Relaxed structures from a DFT study of Al on Ga's site next to interstitial N in GaN (P63mc)

They can include metastable forms, forms that only their symmetry keeps from distorting, and reference structures, such as a clean host or a free molecule. Many lattices were held, and may come from another functional. Learned potentials proposed many of the starting structures, and made any amorphous part.

A supercell with the defect (1 Al, 77 Ga and 79 N atoms, charge +2, net moment 1 μB), relaxed in r2SCAN:
157
Lattice="11.1438 -2.7574 5.1846 -1.592 -8.2721 10.3692 6.3679 -5.5148 -10.3692" pbc="T T T"
N 7.976 -6.476 -8.423
Ga 6.366 -7.364 -7.766
N 9.559 -7.359 -5.827
N 12.75 -7.351 -5.821
N 6.37 -7.341 -5.823
N 4.737 -4.62 -5.725
Ga 6.386 -9.189 -5.211
Ga 11.151 -6.436 -5.189
Ga 4.77 -6.48 -5.132
Ga 7.97 -6.47 -5.142
N 6.402 -9.167 -3.268
N 9.557 -9.191 -3.234
N 12.734 -9.193 -3.233
N 15.906 -9.213 -3.235
N 4.774 -6.445 -3.202
N 7.964 -6.434 -3.21
N 11.129 -6.43 -3.238
N 3.176 -3.676 -3.197
N 6.367 -3.679 -3.237
Ga 4.78 -10.017 -2.705
Ga 14.295 -10.157 -2.599
Ga 7.969 -10.108 -2.604
Ga 11.14 -10.116 -2.594
Ga 9.551 -7.359 -2.583
Ga 12.685 -7.357 -2.591
Ga 6.377 -7.346 -2.579
Ga 4.776 -4.598 -2.585
Ga 7.963 -4.592 -2.587
Ga 15.624 -7.532 -2.403
N 4.782 -10.048 -0.764
N 6.358 -12.853 -0.69
Al 4.79 -11.881 -0.595
N 7.956 -10.112 -0.645
N 11.141 -10.11 -0.642
N 14.324 -10.107 -0.65
N 9.552 -7.357 -0.635
N 12.731 -7.352 -0.639
N 3.176 -7.343 -0.637
N 6.372 -7.345 -0.632
N 4.777 -4.591 -0.637
N 7.957 -4.592 -0.641
N 11.146 -4.603 -0.639
N 3.179 -1.828 -0.629
Ga 7.95 -11.948 -0.018
Ga 11.139 -11.945 -0.006
Ga 14.308 -11.947 -0.025
Ga 6.367 -9.184 -0.042
Ga 9.551 -9.193 -0.001
Ga 12.728 -9.192 0.001
Ga 4.774 -6.428 -0.008
Ga 7.966 -6.428 -0.005
Ga 11.136 -6.437 0.008
Ga 3.182 -3.676 -0.007
Ga 6.367 -3.676 0.002
Ga 9.552 -3.685 -0.014
Ga 1.587 -0.906 -0.017
Ga 14.287 -6.422 0.058
N 4.598 -11.725 1.292
N 7.965 -11.955 1.948
N 11.152 -11.942 1.948
N 14.301 -11.923 1.919
N 3.162 -9.168 1.93
N 6.38 -9.186 1.93
N 1.569 -6.425 1.948
N 4.778 -6.442 1.95
N 7.976 -6.426 1.949
N 3.191 -3.701 1.944
N 9.555 -3.691 1.938
N 9.552 -14.707 1.957
N 9.541 -9.198 1.953
N 12.726 -9.182 1.952
N 11.141 -6.434 1.958
N 6.372 -3.677 1.955
N 4.773 -12.309 2.302
Ga 9.594 -12.87 2.593
Ga 12.738 -12.864 2.584
Ga 7.968 -10.116 2.606
Ga 11.141 -10.107 2.592
Ga 14.309 -10.097 2.598
Ga 9.557 -7.358 2.595
Ga 12.724 -7.353 2.608
Ga 3.154 -7.297 2.583
Ga 6.397 -7.307 2.586
Ga 1.587 -4.589 2.583
Ga 4.786 -4.601 2.591
Ga 7.963 -4.592 2.593
Ga 11.145 -4.6 2.591
Ga 3.216 -1.889 2.591
Ga 6.367 -1.842 2.594
Ga 6.63 -13.043 2.735
Ga 4.768 -9.722 2.717
N 14.351 -15.608 4.492
N 9.559 -12.866 4.546
N 12.746 -12.871 4.545
N 1.596 -10.119 4.549
N 11.142 -10.114 4.544
N 3.191 -7.363 4.533
N 6.372 -7.363 4.538
N 9.554 -7.354 4.546
N 1.604 -4.596 4.531
N 4.784 -4.601 4.541
N 7.969 -4.588 4.548
N 11.144 -4.586 4.549
N 6.402 -12.886 4.613
N 4.775 -10.115 4.559
N 7.961 -10.116 4.551
N 12.729 -7.348 4.555
Ga 14.336 -11.942 5.142
Ga 12.754 -14.708 5.174
Ga 4.776 -11.971 5.194
Ga 7.994 -11.938 5.23
Ga 11.154 -11.948 5.187
Ga 3.157 -9.185 5.216
Ga 6.397 -9.188 5.216
Ga 9.559 -9.189 5.188
Ga 12.725 -9.186 5.18
Ga 1.602 -6.429 5.168
Ga 4.78 -6.435 5.181
Ga 7.968 -6.433 5.18
Ga 11.14 -6.429 5.187
Ga 3.195 -3.684 5.184
Ga 6.371 -3.677 5.182
Ga 9.559 -3.66 5.166
N 12.723 -14.715 7.141
N 11.151 -11.955 7.142
N 3.183 -9.193 7.149
N 6.367 -9.203 7.149
N 9.55 -9.196 7.141
N 7.956 -6.457 7.132
N 1.616 -6.428 7.117
N 4.778 -6.437 7.13
N 11.135 -6.43 7.141
N 7.969 -11.942 7.164
Ga 0.056 -7.381 7.707
Ga 9.556 -12.871 7.784
Ga 12.728 -12.873 7.789
Ga 1.594 -10.114 7.795
Ga 4.773 -10.118 7.784
Ga 7.966 -10.106 7.798
Ga 11.135 -10.115 7.784
Ga 3.196 -7.352 7.781
Ga 6.359 -7.362 7.773
Ga 9.552 -7.363 7.781
N 4.77 -10.113 9.729
N 11.144 -10.11 9.743
N 3.176 -7.351 9.733
N 6.356 -7.354 9.718
N 9.553 -7.351 9.741
N 7.964 -10.105 9.752
Ga 11.138 -11.956 10.36
Ga 3.184 -9.19 10.371
Ga 6.356 -9.188 10.355
Ga 9.556 -9.188 10.38
N 11.148 -11.968 12.31
N 6.351 -9.182 12.307
N 9.558 -9.178 12.381
Ga 7.916 -10.133 12.884

A supercell with the defect (1 Al, 35 Ga and 37 N atoms, charge +2, net moment 1 μB), relaxed in r2SCAN:
73
Lattice="-7.9599 2.7574 5.1846 7.9599 -2.7574 5.1846 4.7759 8.2721 5.1846" pbc="T T T"
N -0.031 1.873 1.923
Ga -1.592 0.912 2.601
Ga 1.578 1.297 2.689
N 6.38 -1.838 4.543
N -1.608 0.918 4.542
N 1.588 0.922 4.542
N 4.782 0.914 4.528
N -3.189 3.677 4.541
N -0.001 3.683 4.524
N 3.194 3.687 4.533
Ga 4.814 -0.902 5.207
Ga -3.206 1.841 5.166
Ga 6.368 1.846 5.171
Ga -0.04 1.857 5.174
Ga 3.223 1.851 5.17
Ga -1.597 4.592 5.18
Ga 1.594 4.588 5.182
Ga 4.786 4.62 5.166
Ga 3.205 7.353 5.175
N 6.255 7.662 6.58
N 4.799 -0.918 7.14
N -3.181 1.826 7.127
N 3.208 1.836 7.097
N -0.016 1.864 7.102
N 6.346 1.851 7.121
N 7.981 4.536 7.129
N -4.764 4.602 7.104
N -1.606 4.595 7.128
N 1.59 4.592 7.13
N 4.764 4.576 7.129
N -0.013 7.335 7.14
N 3.174 7.346 7.139
N 6.371 6.919 7.495
Ga 1.592 0.985 7.67
Ga 0.039 9.171 7.718
Ga -1.556 0.926 7.778
Ga 4.78 0.916 7.776
Ga 7.927 0.977 7.762
Ga 3.156 3.641 7.764
Ga 9.577 3.622 7.786
Ga -3.178 3.666 7.772
Ga -0.011 3.694 7.768
Ga 6.361 3.668 7.782
Ga -1.595 6.421 7.79
Ga 1.555 6.425 7.777
Ga -4.753 6.466 7.774
Ga 8.235 6.239 7.919
Ga 4.484 6.256 7.961
N 1.593 0.974 9.603
N -0.004 3.689 9.716
N 3.185 3.683 9.713
N 6.37 3.676 9.726
N 9.57 3.671 9.733
N -1.596 6.443 9.736
N 1.581 6.443 9.726
N -3.149 9.221 9.693
N -0.023 9.209 9.69
N 4.736 6.419 9.828
N 7.993 6.415 9.798
Al -1.577 10.186 9.856
Ga 3.176 1.842 10.321
Ga 0.011 1.852 10.323
Ga 7.966 4.549 10.393
Ga 1.587 4.599 10.351
Ga 4.777 4.551 10.396
Ga 6.369 7.34 10.364
Ga -0.012 7.364 10.352
Ga 3.137 7.373 10.406
N 1.599 4.57 12.306
N 4.787 4.586 12.327
N 3.167 7.361 12.339
N 6.374 7.363 12.334
Ga 4.753 6.424 12.902

A supercell with the defect (1 Al, 35 Ga and 37 N atoms, charge +2, net moment 1 μB), relaxed in HSE06:
73
Lattice="-7.9599 2.7574 5.1846 7.9599 -2.7574 5.1846 4.7759 8.2721 5.1846" pbc="T T T"
N -0.016 1.865 1.933
Ga -1.586 0.914 2.602
Ga 1.585 1.32 2.725
N 6.385 -1.841 4.547
N -1.604 0.919 4.544
N 4.786 0.914 4.532
N -3.187 3.677 4.546
N 0 3.681 4.526
N 3.193 3.683 4.535
N 1.592 0.924 4.564
Ga 4.819 -0.904 5.207
Ga -3.205 1.841 5.165
Ga 6.371 1.846 5.174
Ga -0.043 1.86 5.183
Ga 3.232 1.853 5.179
Ga -1.595 4.593 5.182
Ga 1.595 4.587 5.182
Ga 4.784 4.618 5.167
Ga 3.207 7.348 5.172
N 6.168 7.563 6.485
N 4.807 -0.915 7.139
N -3.176 1.829 7.131
N 3.213 1.839 7.104
N -0.014 1.864 7.109
N 6.349 1.856 7.125
N -4.768 4.597 7.114
N -1.603 4.596 7.132
N 1.591 4.589 7.133
N 4.763 4.591 7.136
N 7.975 4.558 7.134
N -0.013 7.332 7.136
N 3.17 7.346 7.142
N 6.379 7.019 7.496
Ga 1.596 0.993 7.671
Ga 0.055 9.164 7.709
Ga -1.554 0.924 7.781
Ga 4.784 0.918 7.78
Ga 7.926 0.978 7.763
Ga 3.162 3.644 7.766
Ga 9.569 3.628 7.784
Ga -3.174 3.669 7.775
Ga -0.01 3.694 7.774
Ga 6.36 3.676 7.782
Ga -1.595 6.422 7.79
Ga 1.551 6.421 7.777
Ga -4.752 6.466 7.773
Ga 8.232 6.258 7.922
Ga 4.472 6.261 7.969
N 1.598 0.97 9.607
N -0.002 3.685 9.723
N 3.185 3.679 9.717
N 6.371 3.675 9.726
N 9.569 3.669 9.732
N -1.596 6.443 9.738
N 1.581 6.44 9.727
N -3.164 9.205 9.668
N -0.01 9.202 9.676
N 4.739 6.418 9.83
N 7.995 6.416 9.802
Al -1.58 10.167 9.782
Ga 0.017 1.846 10.33
Ga 3.177 1.838 10.327
Ga 4.778 4.547 10.393
Ga 7.968 4.55 10.39
Ga 1.589 4.597 10.355
Ga 6.373 7.337 10.375
Ga -0.012 7.365 10.353
Ga 3.135 7.373 10.404
N 1.599 4.574 12.31
N 4.786 4.58 12.321
N 3.162 7.362 12.334
N 6.375 7.36 12.356
Ga 4.739 6.413 12.888

A supercell with the defect (1 Al, 35 Ga and 37 N atoms, charge +2, net moment 1 μB), relaxed in PBEsol:
73
Lattice="-7.9599 2.7574 5.1846 7.9599 -2.7574 5.1846 4.7759 8.2721 5.1846" pbc="T T T"
N 1.54 -0.534 1.468
N -0.047 1.891 1.921
Ga -1.595 0.916 2.6
Ga 1.563 1.29 2.669
N 6.376 -1.837 4.542
N -1.606 0.918 4.541
N 1.585 0.927 4.531
N 4.779 0.915 4.527
N -3.191 3.676 4.539
N -0.003 3.687 4.525
N 3.193 3.689 4.535
Ga 4.809 -0.901 5.202
Ga -3.202 1.84 5.166
Ga 6.364 1.846 5.171
Ga -0.037 1.858 5.171
Ga 3.215 1.851 5.165
Ga -1.6 4.591 5.18
Ga 1.592 4.588 5.182
Ga 4.786 4.619 5.166
Ga 3.203 7.355 5.176
N 4.792 -0.92 7.135
N -3.18 1.821 7.127
N 3.204 1.836 7.095
N -0.015 1.863 7.101
N 6.34 1.852 7.12
N 7.989 4.512 7.124
N -4.764 4.605 7.103
N -1.61 4.592 7.128
N 1.589 4.592 7.13
N 4.766 4.573 7.127
N -0.013 7.335 7.137
N 3.176 7.349 7.138
N 6.379 6.875 7.482
Ga 1.59 0.98 7.674
Ga 0.033 9.171 7.721
Ga -1.555 0.925 7.778
Ga 4.775 0.915 7.774
Ga 7.924 0.984 7.765
Ga 3.153 3.641 7.765
Ga 9.587 3.614 7.786
Ga -3.183 3.663 7.772
Ga -0.013 3.693 7.767
Ga 6.362 3.666 7.783
Ga -1.596 6.419 7.788
Ga 1.557 6.425 7.776
Ga -4.755 6.466 7.777
Ga 8.243 6.215 7.905
Ga 4.487 6.257 7.957
N 1.588 0.98 9.609
N -0.007 3.693 9.714
N 3.186 3.684 9.712
N 6.367 3.676 9.726
N 9.57 3.672 9.733
N -1.597 6.443 9.733
N 1.585 6.44 9.723
N -3.148 9.224 9.705
N -0.015 9.2 9.694
N 4.735 6.419 9.824
N 7.989 6.414 9.783
Al -1.568 10.187 9.897
Ga 3.176 1.843 10.322
Ga 0.003 1.858 10.326
Ga -0.01 7.355 10.35
Ga 7.963 4.548 10.39
Ga 1.587 4.597 10.35
Ga 4.776 4.553 10.398
Ga 6.367 7.345 10.352
Ga 3.138 7.373 10.405
N 1.6 4.565 12.304
N 4.787 4.588 12.33
N 3.171 7.359 12.339
N 6.375 7.363 12.324
Ga 4.761 6.429 12.909

A supercell with the defect (1 Al, 35 Ga and 37 N atoms, charge +2, net moment 1 μB), relaxed in RPBE:
73
Lattice="-7.9599 2.7574 5.1846 7.9599 -2.7574 5.1846 4.7759 8.2721 5.1846" pbc="T T T"
N -0.04 1.879 1.921
Ga -1.593 0.912 2.601
Ga 1.571 1.288 2.68
N 6.378 -1.837 4.543
N -1.608 0.918 4.542
N 1.587 0.92 4.539
N 4.781 0.914 4.526
N -3.189 3.678 4.541
N 0 3.685 4.523
N 3.194 3.689 4.534
Ga 4.813 -0.901 5.206
Ga -3.206 1.842 5.165
Ga 6.366 1.846 5.171
Ga -0.038 1.857 5.171
Ga 3.22 1.851 5.165
Ga -1.597 4.592 5.18
Ga 1.594 4.587 5.182
Ga 4.787 4.622 5.166
Ga 3.206 7.354 5.175
N 6.263 7.697 6.602
N 4.797 -0.918 7.139
N -3.18 1.826 7.125
N 3.209 1.836 7.094
N -0.016 1.865 7.099
N 6.343 1.852 7.12
N 7.984 4.525 7.125
N -4.764 4.598 7.102
N -1.607 4.594 7.128
N 1.59 4.592 7.13
N 4.767 4.576 7.127
N -0.015 7.335 7.14
N 3.174 7.349 7.137
N 6.372 6.902 7.491
Ga 1.592 0.985 7.667
Ga 0.038 9.171 7.721
Ga -1.555 0.928 7.779
Ga 4.778 0.915 7.776
Ga 7.925 0.98 7.762
Ga 3.156 3.64 7.764
Ga 9.581 3.616 7.787
Ga -3.179 3.664 7.772
Ga -0.012 3.694 7.768
Ga 6.362 3.668 7.783
Ga -1.595 6.419 7.791
Ga 1.555 6.425 7.776
Ga -4.755 6.462 7.775
Ga 8.241 6.23 7.913
Ga 4.478 6.256 7.965
N 1.592 0.978 9.602
N -0.005 3.691 9.716
N 3.187 3.684 9.712
N 6.37 3.677 9.726
N 9.571 3.671 9.734
N -1.597 6.443 9.736
N 1.582 6.443 9.724
N -3.144 9.225 9.702
N -0.022 9.207 9.696
N 4.736 6.42 9.833
N 7.992 6.415 9.794
Al -1.572 10.189 9.865
Ga 3.175 1.841 10.321
Ga 0.009 1.852 10.324
Ga 1.588 4.598 10.349
Ga 7.966 4.548 10.392
Ga 4.778 4.55 10.399
Ga 6.37 7.341 10.359
Ga -0.012 7.362 10.352
Ga 3.136 7.375 10.409
N 1.6 4.565 12.303
N 4.787 4.586 12.331
N 3.168 7.361 12.342
N 6.375 7.363 12.334
Ga 4.757 6.426 12.906
